DFT results

## tetragonal ScSbSe (P4/nmm)
DFT (r2SCAN) results
absorption of a small sphere in water (400 to 700 nm): 20 μm²/μm³
absorption of a small sphere in water (700 to 1350 nm): 9.3 μm²/μm³

## orthorhombic NbRhTe<sub>5</sub> (Cmcm)
r²SCAN+rVV10 results
absorption of a small sphere in water (400 to 700 nm): 13 μm²/μm³
absorption of a small sphere in water (700 to 1350 nm): 6.1 μm²/μm³

## tetragonal Y<sub>2</sub>PdZn<sub>3</sub>Al<sub>4</sub> (P-4m2)
DFT (r2SCAN) results
absorption of a small sphere in water (400 to 700 nm): 15 μm²/μm³
absorption of a small sphere in water (700 to 1350 nm): 6.3 μm²/μm³

## Ba2LaRh (R3m)
DFT (r2SCAN) results
absorption of a small sphere in water (400 to 700 nm): 23 μm²/μm³
absorption of a small sphere in water (700 to 1350 nm): 8.6 μm²/μm³